Simulation summary

- adsorbate-free TiN(100) paired with non-crystalline Al2O3 bearing 7.2 OH per square nanometre, initial uptake of bis(ethylbenzene)molybdenum after the inhibitor butanal (100 Pa; a layer with a one-molecule gap in each cell wherever it stays), precursor partial pressure 10 Pa: transition-state theory on optB88-vdW//r²SCAN+rVV10 (no better than guessing on published processes) (remark: r2SCAN+rVV10 missed its lab check on sticking probabilities; first steps on ideal surfaces, not a film's selectivity; one patch of a glass that a learned potential made; the limits are for a further step that takes 1 s or no time; the slab has a lower form; this approach missed its lab check on selectivity; uptake on Al2O3 is rough; uptake on TiN(100) is rough) lower limit of log10 of the uptake rate on TiN(100) over that on Al2O3 (150 °C) -16.1, lower limit of log10 of the uptake rate on TiN(100) over that on Al2O3 (250 °C) -6.9, lower limit of log10 of the uptake rate on TiN(100) over that on Al2O3 (350 °C) -5.2, upper limit of log10 of the uptake rate on TiN(100) over that on Al2O3 (150 °C) -9.1, upper limit of log10 of the uptake rate on TiN(100) over that on Al2O3 (250 °C) -4.1, upper limit of log10 of the uptake rate on TiN(100) over that on Al2O3 (350 °C) -0.7